First-principles data

binary-encounter-Bethe (BEB) theory on G0W0 levels//ωB97X-D3(BJ) predicts that gaseous ZrCl2(OtBu) (name: (tert-butoxo)dichlorozirconium) (remark: not checked against measurements) has an electron collisional ionisation rate coefficient in a Maxwellian plasma with kT_e = 2 eV of 7.6e-16 m³/s, an electron collisional ionisation rate coefficient in a Maxwellian plasma with kT_e = 3 eV of 5.4e-15 m³/s, an electron collisional ionisation rate coefficient in a Maxwellian plasma with kT_e = 5 eV of 3.4e-14 m³/s and an electron collisional ionisation rate coefficient in a Maxwellian plasma with kT_e = 10 eV of 1.7e-13 m³/s. rev-vdW-DF2 gives an isolated B adatom on single-layer hexagonal BN (remark: the same calculation in r2SCAN+rVV10 missed its lab check on barriers) a ΔE_hop, easy direction of 0.241 eV. optB88-vdW//rev-vdW-DF2 predicts that the surface reaction SiHBr2(a) → SiBr2(a) + H(a) on the Si termination of HfSi(210) (unit cell axes b < c < a) (remark: not checked against measurements) has a ΔEr (each adsorbed species calculated separately) of 0.20 eV. PBE0-D3(BJ)//ωB97X-D3(BJ) predicts that the precursor complex in the gas-phase ligand metathesis of RhHF5 with AlH3 giving RhH2F4 and AlH2F (2S + 1 = 4) (remark: not checked against measurements; a species has a lower, rearranged form) has a H_rel (298 K, separated reactants as zero) of -383.8 kJ/mol. HSE06 gives the tellurium–carbon complex (Te_{Si}–C_{i}) in Si (μ_tot(q = +2) = 0 μB, μ_tot(q = +1) = 1 μB) (remark: the carrier changes its orbital on the way; such barriers missed their lab check, and real ones can be far lower) a classical h⁺ capture barrier (CCD curve crossing, q_initial = +1) of 0.24 eV. DD-RSH-CAM predicts that substitutional bismuth on the aluminum site in ordered Ga0.875Al0.125As (F-43m) (ordered alloy) (remark: a further charge may be stable) has a highest stable charge state of 2 e and a lowest stable defect charge state of 0.00 e. harmonic transition-state theory on rev-vdW-DF2 predicts that the reaction Ru(chd)(CO)3* + O* → Ru(CO)3* + cyclo[CH(O)CH2CH2CHCHCH]* on Ru(10-11) (chd: 1,3-cyclohexadiene) (remark: this method missed its lab check on barriers; only an estimate, as no saddle converged) has a common logarithm of the rate constant of the forward reaction in s⁻¹ per site, at 200 °C and unit coverages of -9.8, a common logarithm of the rate constant of the forward reaction in s⁻¹ per site, at 300 °C and unit coverages of -5.8 and a common logarithm of the rate constant of the forward reaction in s⁻¹ per site, at 400 °C and unit coverages of -3.0. PBEsol on HSE06 geometries predicts that an O vacancy with 2 N in place of 2 O beside it (charge +2; 0.6 Å into the amorphous Al2O3 from the interface; nearest its centre are N at 0.5 Å, N at 1.1 Å and Al at 1.8 Å) in a stack of amorphous InGaZnO4 capped with amorphous Al2O3 (remark: atoms' shifts narrowly missed their lab check; one small model of the interface; includes a wider rearrangement of the stack; an unsure alignment; atoms move off their sites) has a defect-induced initial-state Al 2p core-level shift for one atom 1.8 Å from the defect center of 0.06 eV, a defect-induced initial-state Al 2p core-level shift for one atom 2.0 Å from the defect center of 0.01 eV, a defect-induced initial-state In 3d core-level shift for one atom 2.5 Å from the defect center of 0.05 eV, a defect-induced O 1s BE shift without final-state effects (one atom 2.6 Å from the defect center, lower signed value of the 2 site types there) of 0.08 eV, an initial-state ΔBE(O 1s) due to the defect (single atom, higher ΔBE of 2 site types 2.6 Å from defect center) of 0.50 eV and a defect-induced initial-state Zn 2p core-level shift for one atom 2.6 Å from the defect center of -0.07 eV. HSE06 predicts that the boron–gallium complex (B_{Ga}–Ga_{As}) in GaAs (lowest-energy structure taken separately for each charge) has a hydrostatic strain-induced shift in formation energy for charge state q = +1 at ΔV/V = -1.5%, with EF at the valence band maximum of -76 meV, a hydrostatic strain-induced shift in formation energy for charge state q = +1 at ΔV/V = +1.5%, with EF at the valence band maximum of 66 meV, a ΔEf at +2% biaxial strain in the (001) plane, lowest-energy defect orientation, q = +1, EF = E_VBM of 192 meV, a ΔE_form (-1% strain, uniaxial stress ∥ [110], q = +1, EF at VBM, most stable orientation) of -11 meV and a ΔE_form (+1% strain, uniaxial stress ∥ [110], q = +1, EF at VBM, most stable orientation) of 22 meV. HISS gives a Ge vacancy near the interface of HfO2/SiO2 on Si0.75Ge0.25(001) strained to Si (7.3 Å into the Si0.75Ge0.25 from interface 4, the lower (001) face of Si0.75Ge0.25 against SiO2, at a site bonded to 1 Ge + 3 Si) (remark: one site in one model; the defect moves or rebonds away from this site; not converged with the cell's size; the same calculation in HSE06 missed its lab check) an effective correlation energy U for defect charge q = -1 of 0.50 eV. r2SCAN gives an O atom (bonded to 1 In, 1 Ga and 2 Zn; 3.27 Å from the defect) at an O vacancy (charge 0; the missing O was bonded to 2 In and 1 Ga; nearest metals In at 1.4 Å, In at 2.3 Å, Ga at 2.4 Å, In at 3.1 Å and Zn at 3.2 Å) in a-InGaZnO4 (cooling rate 3 K/ps) (remark: such values missed their lab check; a learned potential made the glass) a ¹⁷O QCC (C_Q) of 3.07 MHz and an asymmetry parameter of the nuclear quadrupole interaction of 0.41. PBEsol on r2SCAN geometries gives an extra Co atom in amorphous Hf2Si2O5N2 (mean over cells' lowest sites) (remark: not checked against measurements; a learned potential made the glass; an electronic state is unsure) a (2+/0) transition level above the valence band of 1.38 eV and a (0/1−) acceptor level above the valence band of 2.21 eV. HSE06 gives substitutional rhenium on the gallium site in GaN (charge state +3, total spin 1/2, point group approx. Cs) a sum of Ga atomic spin populations of 0.10 electrons, a sum of N atomic spin populations of 0.25 electrons and a sum of Re atomic spin populations of 0.65 electrons. r2SCAN predicts that hydrogen diffusing interstitially in Ti3SiC2 (P63/mmc) (remark: not checked against measurements) has a migration barrier for 3D diffusion without ZPE correction of 1.27 eV and a zero-point-corrected energy barrier to three-dimensional migration of 1.43 eV. HSE06 on r2SCAN geometries predicts that an O atom (bonded to 4 In; 3.35 Å from the defect) at an O vacancy (charge +2; the missing O was bonded to 4 In; nearest metals In at 2.1 Å, In at 2.2 Å, In at 2.5 Å, In at 2.7 Å and In at 3.0 Å) in amorphous In-Ga-Zn oxide (In:Ga:Zn = 10:1:1) (remark: such values missed their lab check; a learned potential made the glass; includes a lasting rearrangement of the glass) has a ¹⁷O QCC (C_Q) of 2.06 MHz. optB88-vdW//rev-vdW-DF2 gives CCCHCC adsorbed on Al/Co-terminated CoAl(110) precovered with 4.4 O per nm² (0.91 nm² cell) (remark: the same calculation in rev-vdW-DF2 missed its lab check on clean surfaces; the layer rearranges into a lower form than its reference) a formation energy w.r.t. CH4(g) + H2(g) of 7.00 eV and a weakening of adsorption relative to the clean surface (positive if weaker) of -0.04 eV.